crystal; space group; system; theory; V/N [A^3/atom]
Sn2GeSi5; P3m1; -; HSE06; 23.8
PdNiIn; P4/nmm; -; r2SCAN-L; 16.3
BAl3P3As; P3m1; -; GFN1-xTB (tight binding); 19.1
Co2GaGe; Fm-3m; under biaxial strain of +1.5% in the (001) plane; MACE-MPA-0 (machine-learned potential); 12.0